DFT results

RPBE predicts that substitutional Mn on the Al site at the metastable variant of the Σ5 (310)[001] symmetric tilt grain boundary in θ-CuAl2 (one solute atom per 0.91 nm²) (remark: not checked against measurements) has an E_seg at the most stable segregation site, relative to a substitutional site in bulk CuAl2 (negative if bound) of -0.44 eV.
PBEsol gives Si substituting for Cu at the metastable form of the coincidence interface of Al-terminated θ-CuAl2(001) with Ta-terminated WC-type TaN(0001) (one solute atom per 1.08 nm², matched at 3:15 surface cells, rotated by 15°, TaN strained by 0.1% and -3.7%) (remark: not checked against measurements; an idealized interface, with no sites tried inside the TaN; the clean interface may be only metastable) an E_seg at the most stable segregation site, relative to a substitutional site in bulk CuAl2 (negative if bound) of -1.22 eV.